Computed values

r²SCAN + Landauer transport run on bcc Mo Σ13(510)[001] symmetric tilt GB with Sc solute, sitting substitutionally on Mo positions, solute excess counted as 1.32 solute atoms per nm² (remark: this method missed its lab check on pure metals' clean boundaries; may not be converged) finished: additional specific resistance due to the solute = 0.142 fΩ m², AR = 0.730 fΩ m², 1 − T̄ (T̄ = mean electron transmission probability) = 47.4 %, Landauer–Büttiker conductance per unit area = 0.6489 ×10¹⁵ S/m²
RPBE run on a perfect crystal of fcc Cu, pulled normal to (513) at 0 K with the lateral lattice held and no shear, in its smallest cell, which allows no slip (remark: not checked against measurements) finished: ideal tensile strength (maximum normal stress) = 16.9 GPa
r²SCAN+rVV10 run on Si0.5Ge0.5(100)-2×1 capped with one Cl per dimer atom, etch step (*Ge)2SiCl2 + Cl(g) → (*Ge)SiCl3 + *Ge• (Cl• breaking the Si-Ge back bond, from the Si side; once the site has reacted with 1 Cl2), Si site with initial d(Si–Cl) = 2.03, 2.09 Å and d(Si–Ge) = 2.37, 2.43 Å, 1.22 nm² supercell (remark: includes the strain of a crowded layer; one random arrangement of the alloy; the path was followed in a higher electronic state) finished: r(Si–Cl) for the newly formed bond, product = 2.04 Å
DFT-PBEsol run on a 4-atom Nb cluster on β-Si3N4(10-10) with 4.5 NH2 and 4.5 NH per nm², lowest form found, unreacted with the surface (remark: the same calculation in r2SCAN+rVV10 missed its lab check; may include a change of the surface itself; rests on an intact structure that is metastable against reacting with the surface) finished: E_(N−1) + E1 − EN (adsorbed clusters and isolated adatom) = 3.48 eV